Task: estimate the r2SCAN meta-GGA result for hexagonal Ti4SiN3 (P63/mmc) (300 K) (remark: metallic, and in good metals electrons carry most of the heat; the lattice part leaves out scattering by electrons, so may be too high).
Answer: electronic thermal conductivity by Wiedemann Franz at 300 K 20 W/(m K), lattice thermal conductivity (a) 16 W/(m K), lattice thermal conductivity (b) 16 W/(m K) and lattice thermal conductivity (c) 13 W/(m K)

Q: What does r2SCAN meta-GGA give for Ru2Si (Pnma) (at 300 K) (remark: metallic, and in good metals electrons carry most of the heat; the lattice part leaves out scattering by electrons, so may be too high)?
A: The electronic thermal conductivity by Wiedemann Franz at 300 K is 19 W/(m K), the lattice thermal conductivity (a) is 6.6 W/(m K), the lattice thermal conductivity (b) is 8.3 W/(m K) and the lattice thermal conductivity (c) is 9.0 W/(m K).

Task: estimate the r2SCAN meta-GGA result for cubic Zr3Zn3N (Fd-3m) (300 K) (remark: metallic, and in good metals electrons carry most of the heat; the lattice part leaves out scattering by electrons, so may be too high).
Answer: electronic thermal conductivity by Wiedemann Franz at 300 K 5.9 W/(m K), lattice thermal conductivity 6.0 W/(m K), isotopically pure lattice thermal conductivity 6.5 W/(m K), lattice thermal conductivity in 100 nm grains 4.1 W/(m K), lattice thermal diffusivity 2.5 mm²/s, isochoric heat capacity 2.39 MJ/(m³ K) and heat capacity weighted anharmonic linewidth percent of frequency 0.47

Task: estimate the r2SCAN meta-GGA result for WRu3 (P-6m2) (at 300 K) (remark: metallic, and in good metals electrons carry most of the heat; the lattice part leaves out scattering by electrons, so may be too high).
Answer: electronic thermal conductivity by Wiedemann Franz at 300 K 40 W/(m K), lattice thermal conductivity (a) 22 W/(m K), lattice thermal conductivity (b) 22 W/(m K) and lattice thermal conductivity (c) 9.8 W/(m K)

Task: estimate the r2SCAN meta-GGA result for FeCo (Fd-3m) (at 300 K) (remark: metallic, and in good metals electrons carry most of the heat; the lattice part leaves out scattering by electrons, so may be too high).
Answer: electronic thermal conductivity by Wiedemann Franz at 300 K (PBEsol) 270 W/(m K), lattice thermal conductivity 71 W/(m K), isotopically pure lattice thermal conductivity 73 W/(m K), lattice thermal conductivity in 100 nm grains 45 W/(m K), lattice thermal diffusivity 22 mm²/s, isochoric heat capacity 3.30 MJ/(m³ K) and heat capacity weighted anharmonic linewidth percent of frequency 0.25

Q: What does r2SCAN meta-GGA give for tetragonal Nb3Si2 (P4/mbm) (300 K) (remark: metallic, and in good metals electrons carry most of the heat; the lattice part leaves out scattering by electrons, so may be too high)?
A: The electronic thermal conductivity by Wiedemann Franz at 300 K is 16 W/(m K), the lattice thermal conductivity (a) is 18 W/(m K), the lattice thermal conductivity (b) is 18 W/(m K) and the lattice thermal conductivity (c) is 25 W/(m K).

Task: estimate the r2SCAN meta-GGA result for rhombohedral B13C2 (300 K) (remark: metallic, and in good metals electrons carry most of the heat; the lattice part leaves out scattering by electrons, so may be too high).
Answer: electronic thermal conductivity by Wiedemann Franz at 300 K 16 W/(m K), lattice thermal conductivity (a) 110 W/(m K), lattice thermal conductivity (b) 110 W/(m K) and lattice thermal conductivity (c) 94 W/(m K)

Q: What does r2SCAN meta-GGA give for trigonal Pt2In3 (P-3m1) (300 K) (remark: metallic, and in good metals electrons carry most of the heat; the lattice part leaves out scattering by electrons, so may be too high)?
A: The electronic thermal conductivity by Wiedemann Franz at 300 K is 80 W/(m K), the lattice thermal conductivity is 2.0 W/(m K), the isotopically pure lattice thermal conductivity is 2.0 W/(m K), the lattice thermal conductivity in 100 nm grains is 1.4 W/(m K), the lattice thermal diffusivity is 1.0 mm²/s, the isochoric heat capacity is 2.01 MJ/(m³ K) and the heat capacity weighted anharmonic linewidth percent of frequency is 3.6.

Q: What does r2SCAN meta-GGA give for TiW7 (Im-3m) (at 300 K) (remark: metallic, and in good metals electrons carry most of the heat; the lattice part leaves out scattering by electrons, so may be too high)?
A: The electronic thermal conductivity by Wiedemann Franz at 300 K is 130 W/(m K), the lattice thermal conductivity is 70 W/(m K), the isotopically pure lattice thermal conductivity is 78 W/(m K), the lattice thermal conductivity in 100 nm grains is 30 W/(m K), the lattice thermal diffusivity is 29 mm²/s, the isochoric heat capacity is 2.46 MJ/(m³ K) and the heat capacity weighted anharmonic linewidth percent of frequency is 0.11.

Task: estimate the r2SCAN meta-GGA result for tetragonal yttrium disilicide (300 K) (remark: metallic, and in good metals electrons carry most of the heat; the lattice part leaves out scattering by electrons, so may be too high).
Answer: electronic thermal conductivity by Wiedemann Franz at 300 K (PBEsol) 27 W/(m K), lattice thermal conductivity 3.0 W/(m K), isotopically pure lattice thermal conductivity 3.0 W/(m K), lattice thermal conductivity in 100 nm grains 2.6 W/(m K), lattice thermal diffusivity 1.5 mm²/s, isochoric heat capacity 1.94 MJ/(m³ K) and heat capacity weighted anharmonic linewidth percent of frequency 2.9

Task: estimate the r2SCAN meta-GGA result for Fe2AlB2 MAB phase (300 K) (remark: metallic, and in good metals electrons carry most of the heat; the lattice part leaves out scattering by electrons, so may be too high).
Answer: electronic thermal conductivity by Wiedemann Franz at 300 K (PBEsol) 23 W/(m K), lattice thermal conductivity 45 W/(m K), isotopically pure lattice thermal conductivity 47 W/(m K), lattice thermal conductivity in 100 nm grains 26 W/(m K), lattice thermal diffusivity 14 mm²/s, isochoric heat capacity 3.30 MJ/(m³ K) and heat capacity weighted anharmonic linewidth percent of frequency 0.51

Task: estimate the r2SCAN meta-GGA result for Ti2AlC MAX phase (P63/mmc) (300 K) (remark: metallic, and in good metals electrons carry most of the heat; the lattice part leaves out scattering by electrons, so may be too high).
Answer: electronic thermal conductivity by Wiedemann Franz at 300 K 65 W/(m K), lattice thermal conductivity (a) 35 W/(m K), lattice thermal conductivity (b) 35 W/(m K) and lattice thermal conductivity (c) 19 W/(m K)
As measured, it has a thermal conductivity of 46 W/(m K) (hexagonal MAX phase, ceramic, 298 K) and a thermal conductivity of 12.5 W/(m K) (298 K, lattice part, Wiedemann-Franz electronic part subtracted).

Q: What does r2SCAN meta-GGA give for B2 PdCu (Pm-3m) (at 300 K) (remark: metallic, and in good metals electrons carry most of the heat; the lattice part leaves out scattering by electrons, so may be too high)?
A: The electronic thermal conductivity by Wiedemann Franz at 300 K is 200 W/(m K), the lattice thermal conductivity is 6.6 W/(m K), the isotopically pure lattice thermal conductivity is 6.7 W/(m K), the lattice thermal conductivity in 100 nm grains is 5.7 W/(m K), the lattice thermal diffusivity is 2.2 mm²/s, the isochoric heat capacity is 2.98 MJ/(m³ K) and the heat capacity weighted anharmonic linewidth percent of frequency is 3.3.

Q: What does r2SCAN meta-GGA give for Ta (P-421m) (at 300 K) (remark: metallic, and in good metals electrons carry most of the heat; the lattice part leaves out scattering by electrons, so may be too high)?
A: The electronic thermal conductivity by Wiedemann Franz at 300 K is 3.7 W/(m K), the lattice thermal conductivity (a) is 6.4 W/(m K), the lattice thermal conductivity (b) is 6.4 W/(m K) and the lattice thermal conductivity (c) is 12 W/(m K).
When Ta (bcc, Im-3m) is measured, the thermal conductivity is 57 W/(m K) (300 K).

Task: estimate the r2SCAN meta-GGA result for Ni3B (Pnma) (at 300 K) (remark: metallic, and in good metals electrons carry most of the heat; the lattice part leaves out scattering by electrons, so may be too high).
Answer: electronic thermal conductivity by Wiedemann Franz at 300 K 43 W/(m K), lattice thermal conductivity (a) 7.0 W/(m K), lattice thermal conductivity (b) 8.2 W/(m K) and lattice thermal conductivity (c) 5.3 W/(m K)
Experimentally, it has a thermal conductivity of 41.8 W/(m K).

Q: What does r2SCAN meta-GGA give for Mn5Si3-type Y5Si3 (300 K) (remark: metallic, and in good metals electrons carry most of the heat; the lattice part leaves out scattering by electrons, so may be too high)?
A: The electronic thermal conductivity by Wiedemann Franz at 300 K is 5.5 W/(m K), the lattice thermal conductivity (a) is 4.3 W/(m K), the lattice thermal conductivity (b) is 4.3 W/(m K) and the lattice thermal conductivity (c) is 3.3 W/(m K).

Task: estimate the r2SCAN meta-GGA result for rhombohedral Zr3Al4C6 (R-3m) (300 K) (remark: metallic, and in good metals electrons carry most of the heat; the lattice part leaves out scattering by electrons, so may be too high).
Answer: electronic thermal conductivity by Wiedemann Franz at 300 K 20 W/(m K), lattice thermal conductivity 23 W/(m K), isotopically pure lattice thermal conductivity 25 W/(m K), lattice thermal conductivity in 100 nm grains 15 W/(m K), lattice thermal diffusivity 9.7 mm²/s, isochoric heat capacity 2.40 MJ/(m³ K) and heat capacity weighted anharmonic linewidth percent of frequency 0.68

Task: estimate the r2SCAN meta-GGA result for orthorhombic TaSn2 (Fddd) (300 K) (remark: metallic, and in good metals electrons carry most of the heat; the lattice part leaves out scattering by electrons, so may be too high).
Answer: electronic thermal conductivity by Wiedemann Franz at 300 K (PBEsol) 14 W/(m K), lattice thermal conductivity 2.6 W/(m K), isotopically pure lattice thermal conductivity 2.6 W/(m K), lattice thermal conductivity in 100 nm grains 1.7 W/(m K), lattice thermal diffusivity 1.4 mm²/s, isochoric heat capacity 1.80 MJ/(m³ K) and heat capacity weighted anharmonic linewidth percent of frequency 3.6

Q: What does r2SCAN meta-GGA give for fcc nickel (300 K) (remark: metallic, and in good metals electrons carry most of the heat; the lattice part leaves out scattering by electrons, so may be too high)?
A: The electronic thermal conductivity by Wiedemann Franz at 300 K (PBEsol) is 430 W/(m K), the lattice thermal conductivity is 41 W/(m K), the isotopically pure lattice thermal conductivity is 52 W/(m K), the lattice thermal conductivity in 100 nm grains is 32 W/(m K), the lattice thermal diffusivity is 11 mm²/s, the isochoric heat capacity is 3.60 MJ/(m³ K) and the heat capacity weighted anharmonic linewidth percent of frequency is 0.57.
Measurements on Ni (Fm-3m) find a thermal conductivity of 90.7 W/(m K) (300 K).

Q: What does r2SCAN meta-GGA give for orthorhombic Ni5Al3 (Cmmm) (300 K) (remark: metallic, and in good metals electrons carry most of the heat; the lattice part leaves out scattering by electrons, so may be too high)?
A: The electronic thermal conductivity by Wiedemann Franz at 300 K is 59 W/(m K), the lattice thermal conductivity is 12 W/(m K), the isotopically pure lattice thermal conductivity is 13 W/(m K), the lattice thermal conductivity in 100 nm grains is 8.9 W/(m K), the lattice thermal diffusivity is 3.8 mm²/s, the isochoric heat capacity is 3.24 MJ/(m³ K) and the heat capacity weighted anharmonic linewidth percent of frequency is 1.2.

Task: estimate the r2SCAN meta-GGA result for hexagonal tungsten carbide (P-6m2) (300 K) (remark: metallic, and in good metals electrons carry most of the heat; the lattice part leaves out scattering by electrons, so may be too high).
Answer: electronic thermal conductivity by Wiedemann Franz at 300 K 57 W/(m K), lattice thermal conductivity 420 W/(m K), isotopically pure lattice thermal conductivity 1400 W/(m K), lattice thermal conductivity in 100 nm grains 76 W/(m K), lattice thermal diffusivity 150 mm²/s, isochoric heat capacity 2.79 MJ/(m³ K) and heat capacity weighted anharmonic linewidth percent of frequency 0.044
In the lab, it shows a thermal conductivity of 120 W/(m K) (293 K).

Task: estimate the r2SCAN meta-GGA result for Ti3P-type Nb3Si (P42/n) (300 K) (remark: metallic, and in good metals electrons carry most of the heat; the lattice part leaves out scattering by electrons, so may be too high).
Answer: electronic thermal conductivity by Wiedemann Franz at 300 K (PBEsol) 6.6 W/(m K), lattice thermal conductivity within one 100 nm grain (a) 5.2 W/(m K), lattice thermal conductivity within one 100 nm grain (b) 5.2 W/(m K) and lattice thermal conductivity within one 100 nm grain (c) 7.0 W/(m K)

Q: What does r2SCAN meta-GGA give for monoclinic Pt3Si (300 K) (remark: metallic, and in good metals electrons carry most of the heat; the lattice part leaves out scattering by electrons, so may be too high)?
A: The electronic thermal conductivity by Wiedemann Franz at 300 K is 26 W/(m K), the lattice thermal conductivity within one 100 nm grain (a) is 2.8 W/(m K), the lattice thermal conductivity within one 100 nm grain (b) is 1.6 W/(m K) and the lattice thermal conductivity within one 100 nm grain (c) is 2.5 W/(m K).

Q: What does r2SCAN meta-GGA give for MoNi3 (Pmmn) (at 300 K) (remark: metallic, and in good metals electrons carry most of the heat; the lattice part leaves out scattering by electrons, so may be too high)?
A: The electronic thermal conductivity by Wiedemann Franz at 300 K is 34 W/(m K), the lattice thermal conductivity (a) is 18 W/(m K), the lattice thermal conductivity (b) is 19 W/(m K) and the lattice thermal conductivity (c) is 16 W/(m K).